First-principles data

With r2SCAN meta-GGA, we obtain for HfSi (Cmcm) a formation energy of -0.85 eV/atom. Measurements on HfSi (Pnma) find a formation enthalpy of -142 kJ/mol (298 K).

With GGA-PBEsol, we obtain for Mo2Al (I4/mmm) a formation energy of -0.15 eV/atom.

Calculations on Li2SrS2 (P-3m1) with r2SCAN meta-GGA yield a formation energy of -1.89 eV/atom.

Calculations on hexagonal BaPdSb (P-6m2) with r²SCAN+rVV10 yield a formation energy of -1.02 eV/atom.

With optPBE-vdW, we obtain for Cd2Be3STe4 (R3m) a formation energy of -0.42 eV/atom.

Calculations on trigonal ZrTiSnS6 (P3m1) with DFT-LDA (remark: doubtful: it includes the strain energy of another functional's geometry) yield a formation energy of -1.18 eV/atom.

Calculations on NbAsP (C2/m) with SevenNet-0 (machine-learned potential) yield a formation energy of -0.65 eV/atom.

With r²SCAN+D4, we obtain for Rb6Au2IBr3 (C2) (remark: doubtful: it includes the strain energy of another functional's geometry) a formation energy of -1.43 eV/atom.

With HSE06 hybrid DFT, we obtain for BeZnCd4Te6 (Cm) a formation energy of -0.57 eV/atom.

With DFT-LDA, we obtain for trigonal HgBe2SSe2 (P3m1) a formation energy of -0.59 eV/atom.

With DFT-LDA, we obtain for Rb2LiAlF6 (P-3m1) (remark: doubtful: it includes the strain energy of another functional's geometry) a formation energy of -3.41 eV/atom.

Calculations on ScZr4NbSi4 (P4/m) with WC (remark: doubtful: it includes the strain energy of another functional's geometry) yield a formation energy of -0.90 eV/atom.

With r²SCAN-L, we obtain for L21 NbRu2Al a formation energy of -0.69 eV/atom.

With PET-MAD-S 1.6+D3(BJ) (machine-learned potential), we obtain for triclinic ordered Mo0.25W0.75SSe (P1) a formation energy of -0.85 eV/atom.

Calculations on orthorhombic Cu3TaSe2Te2 (Cmm2) with PET-MAD-S 1.6 (machine-learned potential) yield a formation energy of -0.46 eV/atom.

With HSE06 hybrid DFT, we obtain for YInO3 (R3c) a formation energy of -2.64 eV/atom.

With MS0, we obtain for orthorhombic TaRuNiCu (Pmmm) a formation energy of -0.22 eV/atom.

With revTPSS, we obtain for trigonal Cd2MgSeTe2 (P3m1) a formation energy of -0.61 eV/atom.

With GGA-PBEsol, we obtain for cubic PtIrSi (F-43m) a formation energy of -0.69 eV/atom.

With OFR2, we obtain for cubic RuRhGaGe (F-43m) a formation energy of -0.39 eV/atom.

With r²SCAN+rVV10, we obtain for tetragonal Ti4W (I4/m) a formation energy of 0.04 eV/atom.

Calculations on hexagonal ZnAl3 (P-6m2) with PET-OMAD-S (machine-learned potential) yield a formation energy of 0.04 eV/atom.

Calculations on orthorhombic Au4AgSn3 (Pmm2) with PBEsol+D3(BJ) (remark: doubtful: it includes the strain energy of another functional's geometry) yield a formation energy of -0.09 eV/atom.

With r²SCAN+SOC, we obtain for orthorhombic Hf2ZnGa (Amm2) (remark: doubtful: it includes the strain energy of another functional's geometry) a formation energy of -0.40 eV/atom.